Relaxed structures from a DFT study of interstitial O in a stack of amorphous Al2O3 between TiN(001) electrodes with 5.2 more O per nm²

They can include metastable forms and reference structures, such as a clean host or a free molecule. Learned potentials proposed many of the starting structures, and made any amorphous part.

A periodic cell (Al68N65O115Ti65), relaxed in HSE06:
313
Lattice="10.79 0 0 0 10.79 0 0.1492 -0.0123 27.499" pbc="T T T"
Ti 6.304 5.954 0.001
Ti 8.812 4.141 0.105
Ti 2.286 5.037 0.105
N 4.297 5.498 0.094
Ti 10.605 6.842 0.142
Ti 8.066 8.495 0.11
N 0.961 0.546 0.154
N 5.138 1.314 0.18
N 9.289 2.184 0.166
N 2.659 2.981 0.172
N 6.796 3.825 0.178
N 0.153 4.614 0.159
N 8.463 6.364 0.161
N 5.913 7.943 0.219
N 10.104 8.837 0.218
N 3.469 9.603 0.224
N 7.61 10.455 0.176
N 1.823 7.16 0.263
N 9.693 0.104 2.186
N 3.065 0.918 2.221
Ti 5.156 1.361 2.246
N 7.201 1.748 2.211
N 0.574 2.578 2.185
N 4.718 3.4 2.21
Ti 6.716 3.829 2.241
N 8.86 4.242 2.156
Ti 0.191 4.583 2.247
N 2.237 5.056 2.202
N 6.369 5.908 2.17
Ti 8.423 6.37 2.246
N 10.535 6.737 2.217
N 8.027 8.404 2.194
N 1.403 9.241 2.237
N 5.536 10.042 2.234
Ti 0.935 0.54 2.262
Ti 9.262 2.091 2.25
Ti 2.712 2.976 2.255
Ti 4.313 5.461 2.286
Ti 1.879 7.153 2.297
N 3.879 7.557 2.264
Ti 5.876 7.948 2.255
Ti 10.143 8.91 2.295
Ti 3.443 9.644 2.275
Ti 7.655 10.46 2.274
Ti 9.694 0.123 4.333
N 0.988 0.507 4.342
N 5.135 1.336 4.342
Ti 7.192 1.765 4.339
N 9.287 2.17 4.338
Ti 0.57 2.62 4.324
N 2.643 2.992 4.343
N 6.794 3.823 4.337
Ti 8.907 4.246 4.299
N 0.154 4.655 4.343
Ti 2.186 5.084 4.32
Ti 6.415 5.889 4.325
N 8.451 6.316 4.34
Ti 10.497 6.683 4.309
Ti 8.014 8.387 4.306
N 3.47 9.633 4.347
Ti 3.078 0.879 4.362
Ti 4.718 3.377 4.352
N 4.305 5.485 4.367
N 1.811 7.148 4.364
Ti 3.902 7.607 4.401
N 5.966 7.977 4.351
N 10.106 8.808 4.358
Ti 1.426 9.196 4.353
Ti 5.523 10.073 4.366
N 7.619 10.478 4.357
Ti 0.921 0.512 6.433
Ti 5.176 1.391 6.422
N 0.569 2.584 6.44
Ti 2.67 3.001 6.449
Ti 6.777 3.87 6.446
N 8.881 4.247 6.433
Ti 0.157 4.628 6.435
Ti 8.47 6.373 6.431
N 10.516 6.728 6.443
Ti 1.764 7.131 6.449
Ti 5.994 7.953 6.431
Ti 3.447 9.639 6.407
Ti 7.687 10.429 6.43
N 9.695 0.096 6.478
N 3.064 0.917 6.475
N 7.219 1.749 6.462
Ti 9.271 2.13 6.452
N 4.729 3.406 6.493
N 2.22 5.064 6.488
Ti 4.314 5.442 6.463
N 6.391 5.916 6.491
N 3.892 7.56 6.515
N 8.036 8.394 6.466
Ti 10.098 8.836 6.453
N 1.392 9.22 6.473
N 5.557 10.052 6.492
N 1.001 0.496 8.46
N 5.131 1.348 8.487
N 9.307 2.159 8.464
N 2.672 2.976 8.458
N 6.801 3.853 8.462
N 0.184 4.667 8.506
N 4.315 5.465 8.534
N 8.425 6.355 8.514
N 1.769 7.117 8.452
N 5.988 8.015 8.508
N 10.069 8.819 8.512
N 3.49 9.617 8.496
N 7.634 10.448 8.534
Ti 3.912 7.635 8.635
Ti 3.079 0.864 8.672
Ti 2.14 5.105 8.719
Ti 6.463 5.932 8.748
Ti 5.573 10.057 8.719
Ti 7.206 1.74 8.775
Ti 4.718 3.363 8.828
Ti 8.894 4.197 8.766
Ti 1.377 9.212 8.764
Ti 9.724 0.107 8.881
Ti 0.639 2.547 8.881
Ti 10.429 6.791 8.935
Ti 7.986 8.467 8.973
O 8.933 4.18 10.438
O 1.466 8.967 10.447
O 3.085 0.759 10.505
O 7.121 1.781 10.461
O 0.953 2.49 10.538
O 2.439 5.155 10.515
O 6.132 6.033 10.527
O 3.798 7.299 10.473
O 9.899 0.176 10.561
O 4.675 3.648 10.593
O 10.203 6.927 10.622
O 5.596 10.091 10.621
Al 4.319 5.52 10.711
O 7.884 8.511 10.86
Al 2.472 8.006 11.494
Al 2.179 1.825 11.746
Al 4.258 10.712 11.682
Al 9.118 7.619 11.947
Al 6.768 9.629 12.006
Al 7.439 1.742 12.182
Al 9.141 4.39 12.186
Al 1.731 4.958 12.228
O 8.217 5.955 12.181
O 3.416 9.235 12.272
Al 10.095 10.745 12.334
O 8.011 0.05 12.412
O 2.68 3.442 12.395
Al 6.479 6.242 12.37
O 8.96 2.576 12.498
O 4.865 5.372 12.512
O 1.925 6.726 12.528
O 10.308 8.978 12.493
O 1.045 0.774 12.638
O 3.961 1.425 12.622
Al 4.591 3.293 12.641
O 10.828 4.656 12.551
O 6.241 2.708 12.972
O 6.124 8.048 12.975
O 5.433 10.363 13.146
O 8.607 7.931 13.724
Al 4.435 8.796 13.661
O 9.997 0.528 14.147
Al 9.401 2.398 14.194
Al 10.366 8.387 14.202
O 9.001 4.277 14.279
O 1.871 4.959 14.286
O 3.824 7.191 14.322
Al 4.261 0.784 14.377
Al 1.024 1.111 14.422
O 4.304 3.886 14.428
Al 10.836 4.67 14.424
O 6.573 6.017 14.361
Al 1.936 6.856 14.41
O 1.401 8.608 14.436
Al 4.728 5.621 14.513
O 10.68 6.586 14.478
O 0.308 2.793 14.603
Al 7.129 7.994 14.62
O 2.702 1.72 14.675
Al 2.65 3.447 14.88
O 3.787 9.91 14.937
O 8.172 1.657 15.207
Al 7.856 5.141 15.299
O 7.359 9.73 15.324
Al 8.84 10.723 15.44
O 9.88 9.184 15.743
Al 2.261 9.462 15.681
O 5.223 1.385 15.763
O 1.306 0.118 15.914
Al 6.709 2.289 15.866
O 6.95 3.987 16.227
O 1.576 6.76 16.221
O 6.184 7.851 16.201
O 10.667 4.734 16.345
O 8.696 6.35 16.315
Al 10.559 6.501 16.286
O 4.487 5.612 16.366
O 2.322 3.585 16.705
Al 6.916 9.322 16.988
O 8.836 0.099 17.312
Al 5.512 6.656 17.286
O 2.701 8.779 17.297
O 10.828 1.96 17.434
Al 0.647 3.613 17.399
Al 3.571 4.573 17.482
Al 9.834 9.285 17.539
Al 1.396 0.747 17.595
O 6.784 1.931 17.64
Al 5.122 1.207 17.689
O 3.273 0.873 17.788
O 10.589 7.573 17.805
O 5.572 10.12 17.827
Al 1.774 7.279 17.868
Al 8.306 6.722 18.017
O 8.156 8.496 17.977
Al 6.799 3.764 18.135
O 6.801 5.806 18.128
Al 9.188 1.629 18.238
O 4.814 3.544 18.208
O 0.462 10.138 18.249
Al 4.082 9.201 18.261
O 8.697 3.383 18.389
O 2.602 5.722 18.414
O 4.773 7.584 18.585
O 0.408 3.896 19.206
O 9.292 6.116 19.407
O 1.494 1.196 19.545
Al 3.29 1.108 19.585
O 5.106 1.166 19.61
Al 9.488 4.34 19.633
O 1.458 7.428 19.661
O 3.701 9.952 19.821
O 6.615 3.836 19.911
O 9.565 1.053 20.03
Al 10.511 7.446 19.959
Al 0.405 10.588 19.959
Al 4.825 3.634 20.172
O 4.367 5.392 20.206
Al 2.735 6.191 20.194
O 9.914 9.195 20.176
O 3.211 2.796 20.284
Al 5.193 6.979 20.311
Al 5.607 10.355 20.352
Al 1.536 3.294 20.506
O 6.177 8.588 20.537
O 3.639 7.578 21.13
O 8.943 3.772 21.243
O 1.781 5.004 21.154
Al 8.784 10.219 21.223
O 7.12 0.198 21.268
O 1.516 10.025 21.307
O 6.605 6.24 21.36
Al 6.955 4.38 21.548
Al 3.232 9.288 21.526
Al 9.707 2.11 21.737
O 10.572 6.813 21.691
O 0.614 2.66 21.893
Al 6.991 7.86 21.921
O 5.415 3.445 21.977
O 4.779 10.252 21.974
O 8.495 8.692 22.221
O 9.926 0.298 22.344
Al 0.894 5.678 22.476
Al 5.997 0.468 22.753
Al 0.748 10.406 22.875
Al 9.8 7.756 22.978
O 7.343 4.623 23.301
O 2.873 9.504 23.408
O 4.702 1.442 23.531
O 9.049 2.444 23.456
O 1.974 6.606 23.52
O 0.315 8.799 23.546
O 1.652 1.007 23.589
Al 4.567 3.357 23.581
O 2.788 3.724 23.627
O 6.401 7.756 23.595
Al 1.266 2.797 23.674
O 10.916 4.532 23.658
Al 9.019 4.301 23.771
O 4.75 5.279 23.849
O 9.006 6.436 23.821
O 7.294 10.661 23.864
Al 3.29 0.403 24.017
Al 6.335 5.954 23.994
Al 1.98 8.226 24.315
Al 3.144 5.588 24.436
Al 8.522 1.083 24.504
Al 6.95 9.066 24.701
O 3.545 7.288 25.412
O 9.697 0.25 25.522
O 0.696 2.886 25.509
O 4.871 3.329 25.479
O 9.196 4.512 25.605
Al 0.309 4.759 25.579
Al 8.741 6.477 25.596
O 3.265 0.717 25.717
O 7.443 1.823 25.67
O 6.903 6.011 25.667
O 8.222 8.302 25.681
O 5.652 9.689 25.68
O 2.096 5.092 25.771
O 10.617 6.55 25.824
O 1.579 9.092 25.774
Ti 4.878 3.367 27.167
Ti 3.903 7.52 27.151
Ti 9.847 0.119 27.266
Ti 0.754 2.523 27.333
Ti 3.232 0.9 27.41
Ti 7.313 1.702 27.382
Ti 5.621 9.969 27.411
Ti 1.547 9.269 27.468

A periodic cell (Al68N65O115Ti65), relaxed in HSE06:
313
Lattice="10.79 0 0 0 10.79 0 0.1492 -0.0123 27.499" pbc="T T T"
N 0.97 0.527 0.142
N 9.305 2.168 0.142
Ti 8.831 4.132 0.072
N 0.174 4.597 0.127
Ti 2.303 5.013 0.095
N 4.323 5.452 0.117
N 8.477 6.345 0.142
Ti 10.619 6.833 0.121
Ti 8.059 8.473 0.096
N 5.151 1.304 0.167
N 2.668 2.969 0.157
N 6.811 3.812 0.154
N 5.937 7.934 0.217
N 10.118 8.818 0.205
N 3.487 9.603 0.224
N 7.627 10.442 0.165
N 1.828 7.141 0.264
N 8.875 4.224 2.131
N 9.704 0.086 2.171
Ti 0.942 0.521 2.246
N 3.075 0.901 2.21
Ti 5.171 1.354 2.235
N 7.216 1.73 2.194
Ti 9.272 2.075 2.229
N 0.585 2.56 2.166
Ti 2.724 2.954 2.243
N 4.733 3.377 2.197
Ti 6.732 3.808 2.228
Ti 0.203 4.564 2.228
N 2.249 5.036 2.187
N 6.385 5.886 2.157
Ti 8.443 6.348 2.229
N 10.546 6.718 2.199
N 3.893 7.537 2.233
Ti 5.904 7.93 2.249
N 8.039 8.383 2.18
N 1.415 9.224 2.223
N 5.551 10.026 2.224
Ti 4.329 5.42 2.269
Ti 1.878 7.135 2.283
Ti 10.147 8.888 2.277
Ti 3.459 9.644 2.271
Ti 7.669 10.442 2.259
Ti 9.707 0.101 4.317
N 0.997 0.485 4.326
Ti 3.085 0.857 4.348
N 5.145 1.313 4.329
Ti 7.209 1.737 4.323
N 9.297 2.145 4.316
Ti 0.573 2.599 4.307
N 2.651 2.971 4.326
Ti 4.729 3.359 4.339
N 6.804 3.798 4.32
Ti 8.917 4.218 4.282
N 0.162 4.635 4.32
Ti 2.194 5.066 4.305
Ti 6.424 5.866 4.308
N 8.46 6.292 4.325
Ti 10.504 6.66 4.291
N 1.819 7.127 4.349
N 5.977 7.953 4.34
Ti 8.02 8.367 4.292
N 10.115 8.785 4.344
Ti 1.438 9.174 4.336
N 3.481 9.612 4.335
N 7.629 10.455 4.344
N 4.316 5.463 4.354
Ti 3.916 7.585 4.38
Ti 5.532 10.046 4.35
Ti 0.936 0.475 6.416
Ti 5.182 1.366 6.407
N 7.227 1.719 6.442
Ti 9.278 2.099 6.428
N 0.575 2.558 6.416
Ti 2.675 2.973 6.427
Ti 6.775 3.845 6.427
N 8.888 4.22 6.411
Ti 0.166 4.616 6.408
Ti 4.317 5.418 6.445
Ti 8.475 6.35 6.418
N 10.521 6.704 6.421
Ti 1.762 7.122 6.429
Ti 6.006 7.916 6.416
Ti 10.106 8.801 6.445
Ti 3.458 9.621 6.39
Ti 7.692 10.393 6.422
N 9.704 0.065 6.46
N 3.072 0.893 6.466
N 4.732 3.382 6.479
N 2.224 5.047 6.469
N 6.396 5.885 6.473
N 3.9 7.539 6.497
N 8.043 8.364 6.452
N 1.4 9.196 6.459
N 5.565 10.023 6.466
N 1.026 0.471 8.442
N 9.318 2.123 8.427
N 2.658 2.952 8.431
N 6.81 3.814 8.439
N 1.764 7.109 8.444
N 5.133 1.321 8.47
N 0.186 4.651 8.47
N 4.303 5.456 8.521
N 8.422 6.318 8.505
N 5.995 7.96 8.504
N 10.079 8.778 8.506
N 3.491 9.602 8.484
N 7.643 10.406 8.519
Ti 3.937 7.615 8.614
Ti 3.077 0.839 8.664
Ti 8.908 4.162 8.707
Ti 2.119 5.113 8.681
Ti 5.565 10.03 8.715
Ti 7.216 1.713 8.756
Ti 0.639 2.523 8.838
Ti 4.681 3.327 8.798
Ti 6.462 5.856 8.767
Ti 1.403 9.177 8.775
Ti 9.751 0.064 8.857
Ti 10.405 6.777 8.958
Ti 7.964 8.427 8.986
O 7.159 1.75 10.435
O 9.017 4.099 10.377
O 10.008 0.11 10.514
O 3.152 0.866 10.545
O 0.894 2.461 10.508
O 4.54 3.599 10.539
O 2.386 5.194 10.483
O 6.132 5.737 10.54
O 3.841 7.317 10.471
O 1.533 8.996 10.471
O 5.57 9.995 10.542
O 10.129 6.891 10.641
Al 4.261 5.522 10.664
O 7.841 8.477 10.874
Al 2.594 8.102 11.518
Al 4.401 0.139 11.671
Al 2.091 1.841 11.733
Al 6.872 9.775 11.934
Al 8.994 7.515 11.982
Al 9.2 4.291 12.107
Al 7.266 1.693 12.2
Al 1.714 5.029 12.197
O 8.19 5.768 12.187
O 3.587 9.372 12.291
Al 10.08 10.696 12.32
O 8.254 0.035 12.351
O 2.567 3.465 12.354
Al 6.501 5.196 12.36
O 8.824 2.569 12.544
O 4.631 5.331 12.472
O 1.96 6.801 12.524
O 10.256 8.914 12.509
O 5.946 0.454 12.577
O 6.283 3.334 12.586
Al 4.407 3.38 12.599
O 10.83 4.664 12.564
O 1.011 0.785 12.676
O 3.879 1.511 12.798
O 6.043 8.688 13.271
Al 4.345 8.76 13.748
O 8.526 7.866 13.757
O 9.985 0.553 14.225
Al 9.333 2.42 14.214
O 6.456 5.805 14.238
Al 10.322 8.384 14.203
O 8.983 4.275 14.345
O 1.841 5.016 14.319
O 4.241 3.871 14.44
Al 10.792 4.672 14.433
Al 1.874 6.897 14.407
O 3.78 7.202 14.381
O 1.407 8.666 14.411
Al 0.943 1.168 14.455
Al 4.671 5.613 14.5
O 10.658 6.599 14.477
Al 4.07 1.041 14.56
O 0.231 2.827 14.625
Al 7.111 8.31 14.621
O 2.559 1.869 14.828
O 3.827 10.064 14.865
Al 2.599 3.577 15.031
O 8.128 1.681 15.253
Al 7.796 5.169 15.268
O 7.35 9.898 15.477
Al 8.888 10.782 15.539
Al 2.274 9.531 15.649
O 9.831 9.149 15.762
O 1.298 0.151 15.919
O 5.172 1.537 15.859
Al 6.732 2.299 16.017
O 1.504 6.872 16.218
O 6.209 7.902 16.184
O 6.949 4.013 16.288
O 8.661 6.331 16.324
Al 10.515 6.486 16.292
O 10.68 4.741 16.383
O 4.459 5.614 16.411
O 2.301 3.707 16.829
Al 6.914 9.357 17.099
Al 5.542 6.674 17.24
O 2.849 8.8 17.195
O 8.942 0.129 17.396
Al 0.619 3.639 17.491
O 10.863 1.962 17.584
Al 3.542 4.68 17.632
Al 9.822 9.247 17.564
Al 1.361 0.677 17.656
O 3.239 0.961 17.819
Al 4.988 1.569 17.815
O 6.789 1.967 17.759
Al 1.736 7.433 17.828
O 10.492 7.459 17.867
Al 8.335 6.725 18.027
O 8.159 8.5 18.019
O 0.628 9.845 18.056
O 5.661 10.121 18.085
O 4.745 3.455 18.19
Al 6.881 3.833 18.171
O 6.799 5.837 18.159
Al 4.146 9.186 18.276
Al 9.175 1.667 18.358
O 8.731 3.464 18.402
O 2.478 5.884 18.456
O 4.771 7.548 18.55
O 0.396 3.958 19.304
O 9.226 6.127 19.496
O 1.465 0.729 19.569
Al 3.195 1.045 19.636
O 1.445 7.787 19.636
O 5 1.269 19.708
Al 9.465 4.372 19.71
Al 0.965 9.8 19.814
O 3.666 9.908 19.811
O 6.583 3.824 19.914
Al 10.458 7.412 19.949
O 4.346 5.337 20.037
O 9.262 1.228 20.102
O 10.011 9.208 20.077
O 3.058 2.786 20.236
Al 4.793 3.518 20.186
Al 2.779 6.28 20.193
Al 5.262 6.916 20.233
Al 5.646 10.352 20.228
O 6.18 8.543 20.46
Al 1.52 3.49 20.645
O 3.715 7.522 21.123
Al 8.852 10.345 21.053
O 7.11 0.168 21.193
O 1.814 5.166 21.198
O 8.902 3.858 21.314
O 6.592 6.228 21.337
O 1.649 9.781 21.452
Al 6.922 4.388 21.555
Al 3.378 9.215 21.632
Al 9.654 2.127 21.707
O 10.643 6.874 21.69
O 0.566 2.696 21.892
Al 7.003 7.881 21.862
O 4.851 10.197 21.905
O 5.362 3.469 21.962
O 8.525 8.715 22.059
O 9.908 0.329 22.304
Al 0.94 5.77 22.571
Al 6.032 0.428 22.691
Al 0.682 10.457 22.784
Al 9.765 7.811 22.926
O 7.316 4.637 23.304
O 9.036 2.45 23.442
O 1.656 0.945 23.542
O 4.737 1.397 23.484
O 2.772 3.567 23.496
O 0.257 8.878 23.537
O 3.046 9.458 23.495
Al 4.518 3.344 23.571
O 0.137 4.581 23.647
O 2.022 6.715 23.602
O 6.434 7.767 23.55
Al 1.265 2.737 23.66
Al 9.017 4.311 23.718
O 4.716 5.298 23.839
O 9.014 6.474 23.775
O 7.321 10.64 23.82
Al 3.32 0.397 24.017
Al 6.317 5.967 23.987
Al 1.863 8.368 24.25
Al 8.524 1.073 24.478
Al 3.253 5.838 24.592
Al 6.958 9.067 24.684
O 9.704 0.244 25.5
O 0.702 2.876 25.476
O 4.867 3.321 25.451
Al 0.337 4.755 25.546
O 9.204 4.522 25.566
O 6.911 6.016 25.649
Al 8.756 6.474 25.56
O 3.769 7.278 25.556
O 3.257 0.75 25.705
O 7.446 1.799 25.653
O 2.143 5.087 25.734
O 8.229 8.296 25.663
O 5.685 9.714 25.675
O 10.632 6.547 25.8
O 1.593 9.073 25.784
Ti 4.891 3.349 27.142
Ti 9.859 0.099 27.243
Ti 0.763 2.507 27.31
Ti 3.983 7.523 27.29
Ti 3.242 0.887 27.403
Ti 7.33 1.692 27.365
Ti 5.645 9.979 27.402
Ti 6.483 5.903 27.487
Ti 1.572 9.248 27.482

A periodic cell (Al68N65O115Ti65), relaxed in HSE06:
313
Lattice="10.79 0 0 0 10.79 0 0.1492 -0.0123 27.499" pbc="T T T"
Ti 8.786 4.151 0.037
N 0.935 0.54 0.125
N 9.261 2.18 0.12
N 2.634 2.976 0.139
N 6.771 3.821 0.123
N 0.128 4.601 0.109
Ti 2.258 5.016 0.057
N 4.279 5.483 0.062
N 8.437 6.354 0.111
Ti 10.574 6.854 0.089
Ti 8.027 8.475 0.058
N 7.585 10.446 0.139
N 5.118 1.306 0.15
N 1.792 7.15 0.232
N 5.897 7.937 0.177
N 10.081 8.833 0.179
N 3.454 9.597 0.199
N 0.545 2.567 2.14
N 8.834 4.229 2.103
N 2.208 5.046 2.146
N 6.347 5.895 2.136
N 9.666 0.097 2.152
Ti 0.917 0.559 2.231
N 3.035 0.906 2.197
Ti 5.133 1.321 2.203
N 7.167 1.741 2.157
Ti 9.222 2.082 2.203
Ti 2.681 3.006 2.219
N 4.695 3.394 2.174
Ti 6.69 3.794 2.197
Ti 0.183 4.57 2.193
Ti 4.25 5.475 2.232
Ti 8.425 6.348 2.202
N 10.506 6.725 2.167
Ti 1.829 7.105 2.25
N 3.857 7.548 2.213
Ti 5.882 7.967 2.208
N 8 8.395 2.154
N 1.37 9.229 2.216
Ti 3.441 9.6 2.234
N 5.509 10.033 2.181
Ti 7.604 10.469 2.22
Ti 10.084 8.89 2.257
Ti 9.684 0.071 4.298
N 0.946 0.492 4.297
Ti 3.014 0.87 4.329
N 5.105 1.324 4.308
Ti 7.183 1.777 4.284
N 9.249 2.155 4.29
Ti 0.516 2.554 4.286
N 2.61 2.974 4.298
Ti 4.719 3.362 4.308
N 6.759 3.806 4.293
Ti 8.812 4.261 4.25
N 0.113 4.643 4.277
Ti 2.188 5.056 4.264
N 4.28 5.468 4.313
Ti 6.39 5.852 4.288
N 8.413 6.306 4.293
Ti 10.44 6.715 4.264
N 1.783 7.138 4.311
N 5.928 7.965 4.311
Ti 7.973 8.335 4.263
N 10.073 8.794 4.316
Ti 1.411 9.227 4.324
N 3.447 9.626 4.3
Ti 5.471 10.071 4.314
N 7.585 10.46 4.311
Ti 3.883 7.596 4.353
N 9.659 0.082 6.445
Ti 0.889 0.532 6.359
Ti 5.163 1.322 6.402
N 7.17 1.738 6.421
Ti 9.197 2.107 6.396
N 0.525 2.563 6.403
Ti 2.637 3.038 6.38
N 4.69 3.393 6.441
Ti 6.744 3.791 6.407
N 8.832 4.219 6.378
Ti 0.138 4.601 6.356
N 2.182 5.048 6.435
Ti 4.233 5.466 6.403
N 6.349 5.887 6.434
Ti 8.451 6.312 6.376
N 10.476 6.712 6.395
Ti 1.732 7.064 6.374
Ti 5.98 8.004 6.402
N 8.008 8.377 6.414
Ti 10.028 8.829 6.397
N 1.356 9.209 6.436
Ti 3.45 9.596 6.361
N 5.516 10.04 6.44
Ti 7.606 10.461 6.429
N 3.021 0.905 6.45
N 3.86 7.548 6.456
N 0.944 0.479 8.423
N 2.604 2.976 8.408
N 6.764 3.804 8.433
N 0.132 4.65 8.424
N 8.39 6.28 8.436
N 1.76 7.108 8.38
N 10.089 8.812 8.438
N 5.087 1.347 8.465
N 9.25 2.107 8.451
N 4.238 5.469 8.469
N 5.937 7.978 8.461
N 3.42 9.613 8.474
N 7.59 10.463 8.482
Ti 2.969 0.879 8.582
Ti 6.421 5.875 8.631
Ti 3.857 7.603 8.562
Ti 1.376 9.197 8.614
Ti 0.534 2.565 8.706
Ti 2.125 5.064 8.686
Ti 9.717 0.097 8.827
Ti 4.654 3.33 8.754
Ti 8.844 4.186 8.761
Ti 10.474 6.692 8.755
Ti 7.992 8.418 8.845
Ti 5.493 10.067 8.795
Ti 7.188 1.71 8.915
O 0.624 2.571 10.414
O 8.933 4.118 10.435
O 6.075 5.76 10.409
O 10.464 6.942 10.44
O 3.752 7.333 10.428
O 2.88 0.916 10.525
O 4.517 3.623 10.491
O 2.362 5.174 10.491
O 8.362 8.465 10.488
O 1.276 8.944 10.462
O 5.335 10.214 10.506
O 7.15 1.679 10.597
Al 4.222 5.553 10.644
O 9.932 10.631 10.578
Al 10.158 8.684 10.922
Al 4.061 0.045 11.528
Al 1.79 1.948 11.547
Al 2.474 8.076 11.457
Al 6.466 5.02 12.016
Al 9.162 4.279 12.209
Al 1.706 5.016 12.243
O 2.567 3.362 12.293
O 3.466 9.319 12.277
O 4.694 5.339 12.437
Al 9.953 0.133 12.477
Al 7.263 1.761 12.451
Al 4.417 3.265 12.541
O 6.25 3.305 12.461
O 8.002 5.521 12.46
O 1.893 6.815 12.509
O 8.128 0.105 12.592
O 0.889 0.907 12.621
O 10.821 4.637 12.592
O 10.326 9.149 12.618
O 4.391 1.332 12.67
O 8.902 2.52 12.73
O 5.953 8.886 13.72
Al 4.217 8.786 13.805
Al 7.264 10.136 13.924
O 6.463 1.131 14.089
O 1.869 5.04 14.246
O 8.341 8.523 14.153
O 10.054 0.569 14.343
O 3.769 7.167 14.338
Al 10.195 8.474 14.281
Al 1.091 1.153 14.428
Al 9.493 2.444 14.436
O 4.22 3.838 14.352
Al 1.859 6.956 14.406
Al 4.421 1.045 14.543
O 9.08 4.228 14.496
Al 10.824 4.747 14.46
Al 4.651 5.571 14.496
O 10.584 6.686 14.5
O 1.44 8.725 14.467
O 2.764 1.768 14.553
O 6.453 5.979 14.603
O 0.466 2.86 14.664
Al 6.921 7.688 14.661
Al 2.532 3.465 14.903
O 3.822 10.117 14.878
Al 7.803 5.005 15.399
Al 2.297 9.601 15.726
O 8.638 1.82 15.839
O 7.451 10.332 15.772
Al 9.211 0.062 15.912
Al 6.848 1.922 15.943
O 1.359 0.266 15.965
O 9.99 9.189 15.983
O 5.11 1.518 16.109
O 6.907 3.767 16.226
O 1.529 6.836 16.197
Al 10.527 6.527 16.326
O 6.246 7.978 16.334
O 10.744 4.781 16.389
O 4.444 5.597 16.386
O 8.669 6.289 16.356
O 2.314 3.615 16.73
O 2.981 8.704 17.14
Al 7.026 9.368 17.194
Al 5.515 6.654 17.261
Al 0.639 3.622 17.462
Al 3.544 4.589 17.533
O 10.866 1.966 17.622
O 9.1 0.03 17.725
Al 1.387 0.724 17.737
O 6.872 1.847 17.838
Al 1.835 7.36 17.809
Al 9.963 9.205 17.845
O 3.216 1.005 17.905
Al 4.989 1.605 17.882
O 10.622 7.411 17.937
Al 6.879 3.728 18.119
O 6.78 5.737 18.081
Al 8.287 6.662 18.053
O 8.228 8.428 18.093
O 0.879 9.794 18.07
O 4.761 3.456 18.236
Al 4.171 9.11 18.331
O 5.731 9.991 18.266
Al 9.1 1.71 18.364
O 8.734 3.509 18.401
O 2.548 5.778 18.441
O 4.761 7.46 18.632
O 0.415 3.951 19.291
O 9.23 6.117 19.498
O 1.446 0.78 19.677
Al 3.201 1.028 19.698
O 5.007 1.182 19.727
Al 9.487 4.372 19.712
O 1.562 7.683 19.653
Al 1.254 9.755 19.817
O 3.413 9.824 19.764
O 6.61 3.797 19.905
Al 10.536 7.37 19.903
O 10.129 9.2 19.947
O 9.284 1.293 20.144
Al 4.816 3.553 20.212
O 4.383 5.324 20.174
Al 2.817 6.255 20.192
Al 5.805 10.332 20.169
O 3.112 2.775 20.301
Al 5.28 6.894 20.327
O 6.229 8.501 20.492
Al 1.54 3.454 20.608
Al 8.972 10.362 20.996
O 7.194 0.14 21.174
O 1.826 5.126 21.175
O 3.755 7.499 21.186
O 8.952 3.881 21.349
O 6.657 6.198 21.386
Al 6.983 4.35 21.541
O 1.685 9.716 21.529
Al 3.418 9.187 21.648
Al 9.721 2.109 21.718
O 10.659 6.872 21.655
Al 7.124 7.864 21.845
O 4.864 10.229 21.784
O 0.623 2.714 21.925
O 5.43 3.41 21.976
O 8.633 8.731 22.004
O 9.987 0.304 22.309
Al 0.92 5.747 22.51
Al 6.045 0.433 22.617
Al 0.739 10.41 22.842
Al 9.849 7.83 22.92
O 7.34 4.603 23.309
O 9.055 2.419 23.43
O 1.727 0.952 23.541
O 4.758 1.379 23.477
O 2.024 6.636 23.535
O 6.467 7.787 23.509
O 3.158 9.429 23.527
Al 4.596 3.324 23.574
O 2.817 3.695 23.604
O 10.916 4.587 23.636
O 0.358 8.824 23.592
Al 1.32 2.743 23.664
Al 9.035 4.271 23.666
O 9.002 6.521 23.737
O 4.768 5.275 23.818
O 7.307 10.641 23.79
Al 6.351 5.977 23.906
Al 3.369 0.363 24.03
Al 2.055 8.253 24.32
Al 8.515 1.056 24.448
Al 3.177 5.586 24.431
Al 6.941 9.08 24.648
O 3.582 7.257 25.434
O 9.685 0.236 25.489
O 0.688 2.87 25.455
O 4.869 3.309 25.452
O 9.182 4.525 25.535
Al 0.291 4.759 25.521
Al 8.734 6.487 25.508
O 7.429 1.789 25.621
O 6.89 6.037 25.607
O 8.204 8.314 25.647
O 5.646 9.7 25.636
O 3.263 0.763 25.707
O 2.084 5.079 25.728
O 10.601 6.553 25.781
O 1.612 9.103 25.772
Ti 4.861 3.36 27.141
Ti 9.827 0.099 27.228
Ti 3.899 7.508 27.161
Ti 7.296 1.7 27.327
Ti 0.72 2.508 27.284
Ti 3.203 0.908 27.398
Ti 6.446 5.925 27.428
Ti 5.597 9.973 27.361
Ti 1.531 9.27 27.457
